DFT results

We ran r2SCAN on a (10-10)-oriented surface of Li4MgGe (space group P6/mmm) and found that its surface energy is 0.67 J/m². We ran r²SCAN+rVV10 on a (100)-oriented surface of SiClF3 (space group P2_1) (another cut) and found that its surface energy is 0.13 J/m². We ran r²SCAN+rVV10 on a (10-1)-oriented surface of C6H5OF (space group P2_1) and found that its surface energy is 0.14 J/m². We ran r²SCAN+rVV10 on a (001)-oriented surface of SiI2Br (space group C2/m) and found that its surface energy is 0.09 J/m². We ran r2SCAN on the (101) surface of MnP-type FeP (space group Pnma) and found that its surface energy is 1.77 J/m². When the (201) surface of V2RuB2 (space group P4/mbm) is calculated with r2SCAN, the surface energy is 2.89 J/m². We ran r2SCAN on a (111)-oriented surface of Ti10Ga3Sb3 (space group Fmm2) and found that its surface energy is 1.60 J/m². We ran r²SCAN+U on a (311)-oriented surface of MgMo2O4 (space group Fd-3m) (remark: may be polar) and found that its surface energy is 1.79 J/m². We ran r2SCAN on a (11-21)-oriented surface of TaAu2 (space group P6/mmm) and found that its surface energy is 1.80 J/m². We ran r2SCAN on a (0001)-oriented surface of CdSb2O6 (space group P-31m) (remark: may be polar) and found that its surface energy is 1.74 J/m². When a (010)-oriented surface of Pd9Si2 (space group Pnma) is calculated with r2SCAN, the surface energy is 1.50 J/m². We ran r²SCAN+rVV10 on the (40-1) surface of As2Te2S (space group C2/m) and found that its surface energy is 0.26 J/m². When a (113)-oriented surface of ordered Ta0.5Nb1.5Ni (space group Fmm2) (no spin) is calculated with r2SCAN, the surface energy is 2.51 J/m². We ran r²SCAN+rVV10 on a (101)-oriented surface of ordered Mg0.25Hg0.25Cd0.5S (space group I-42m) and found that its surface energy is 0.72 J/m². When a (118)-oriented surface of LaTh2Si6 (space group I4_1/amd) is calculated with r2SCAN, the surface energy is 0.90 J/m². We ran r2SCAN on a (210)-oriented surface of Ta6AlSb (space group Pm-3) and found that its surface energy is 2.28 J/m². We ran r²SCAN+U on a (10-12)-oriented surface of Ni2Mo3O8 (space group P6_3mc) and found that its surface energy is 1.35 J/m². When the (110) surface of Au2RhIn (space group P4/mmm) is calculated with r2SCAN, the surface energy is 1.27 J/m². We ran r2SCAN on a (001)-oriented surface of BaGdSb (space group P4/nmm) and found that its surface energy is 0.30 J/m². We ran r2SCAN on a (001)-oriented surface of InAsO3 (space group Pnma) and found that its surface energy is 0.32 J/m². When a (001)-oriented surface of CaNi2Ge2 (space group I4/mmm) (another cut, no spin) is calculated with PBEsol, the surface energy is 1.26 J/m². We ran r2SCAN on a (0001)-oriented surface of PaZn3 (space group P6_3/mmc) and found that its surface energy is 1.42 J/m². When the (101) surface of KIO4 (space group I41/a) is calculated with r2SCAN, the surface energy is 0.23 J/m². We ran r²SCAN+rVV10 on a (103)-oriented surface of ordered AlAs0.5P0.5 (space group I-42d) and found that its surface energy is 1.33 J/m².